First-principles data

Q: What does r2SCAN give for KNaMgGeO4 (space group Pc)?
A: The wavenumber of the most intense Raman band is 784 cm-1, the differential Raman cross-section per unit volume of the most intense peak above 50 cm⁻¹ is 27.4 10⁻⁹ per cm and steradian, the total Raman dS/dΩ (non-LO modes with ω > 50 cm⁻¹) is 97.6 10⁻⁹ per cm and steradian, the integrated intensity of the strongest Raman peak relative to the total above 50 cm⁻¹ (LO modes excluded) is 28 % and the frequency of the highest optical mode at q = 0 neglecting LO–TO splitting is 801 cm-1.

Q: What does r²SCAN+rVV10 give for CsGaSbBr7 (space group Pnma)?
A: The D_calc is 4.20 g/cc, the formation energy ΔE_cp relative to the most competing phases is 9 meV per atom and the cohesive energy is 2.80 eV atom⁻¹.